Computed values

| Compound | System | Theory | Remark | Result |
|---|---|---|---|---|
| Sb2Te3 | Sb PKA, tetradymite structure, primary knock-on atom coordinated by 6 Te, 140-atom simulation cell at 0 K with the r2SCAN+rVV10 lattice, Miller-Bravais recoil direction [-1 0.39 0.61 0.14], 19° from the nearest bond direction, straight-line path passing 1.0 Å from the Te atom 2.8 Å ahead, single 20.6 eV recoil event | r2SCAN molecular dynamics | - | PKA displacement at t = 859.51 fs 3.76 angstrom; PKA displacement at t = 1294.51 fs 3.10 angstrom |
| HfO2 | recoiling O atom, monoclinic baddeleyite structure, axes a < b < c, β = 99°, bonded to 3 Hf, 192-atom cell at 0 K, kicked about 3° off [-100], 59° from pointing at a bonded neighbour, on a line that passes 1.0 Å from the Hf atom 3.4 Å ahead, one trajectory after a recoil of 42.8 eV | r2SCAN molecular dynamics | the pseudopotentials are a few % off in the closest collision | PKA displacement at t = 27.47 fs 2.20 angstrom; PKA displacement at t = 42.22 fs 2.34 angstrom; PKA displacement at t = 62.42 fs 2.86 angstrom; PKA displacement at t = 94.09 fs 2.26 angstrom; PKA displacement at t = 139.49 fs 1.28 angstrom; PKA displacement at t = 207.73 fs 1.90 angstrom |
| MoS2 | S PKA, 2H polytype (3 Mo neighbours), 150-atom box at 0 K on the r2SCAN+rVV10 lattice, knock-on velocity parallel to [-1 0.04 0.96 0.42], 4° from head-on at a bonded neighbour, clearing the Mo atom 2.4 Å ahead by 0.2 Å, single 24.8 eV knock-on run | r2SCAN molecular dynamics | - | PKA displacement at t = 444.49 fs 5.75 angstrom; PKA displacement at t = 663.24 fs 5.27 angstrom |